formula	space group	method	remark	result
Al3CrO6	P-1	r2SCAN+U	-	shear modulus μ 151 GPa; elastic modulus 378 GPa
Rb$_{2}$AgInBr$_{6}$	P2$_{1}$/c	r2SCAN+rVV10	-	formation enthalpy -1.32 eV atom⁻¹
BaPdSn$_{2}$	Cmcm	r2SCAN	-	net spin moment 0.00 μB per atom
CaY2Ir6	I41/amd	PBE	-	crystal density 13.94 g/cm³; formation energy with respect to competing phases -5 meV per atom; energy of cohesion 6.73 eV atom⁻¹; Fermi-level density of states 0.85 per eV per atom
NH$_{4}$I$_{3}$	R3m	r2SCAN+D4	-	volume per atom 21.4 Å³ per atom
LiHg2InTe4	I-42m	r2SCAN+rVV10	-	shear modulus μ 12 GPa; elastic modulus 33 GPa
BeFeCl5	C2/c	r2SCAN+U	-	site magnetic moment (max.) 4.04 μ_B; μ$_{0M}$ 0.00 T; magnetic energy difference ΔE = E$_{other}$ − E$_{FM}$ (lowest-energy other order) -48 meV per magnetic atom
NiFeO(AsO4)	C2/c	a study of an altermagnet's splitting in HSE06 (with r2SCAN+U's k-mesh correction)	from a coarse k-mesh	mean altermagnetic spin-splitting energy calculated with the HSE06 hybrid functional 0.098 eV
LiCuGe	I4$_{1}$/amd	r2SCAN	-	net spin moment 0.00 μB per atom
Ca$_{3}$P$_{3}$N$_{7}$	Cc	r2SCAN	-	computed minimum direct band gap 4.00 eV
PbNiTeO$_{6}$	R3	r2SCAN+U	-	net spin moment 0.00 μB per atom
ScIr$_{2}$Sn$_{2}$	P-3m1	r2SCAN	-	compression modulus 151 GPa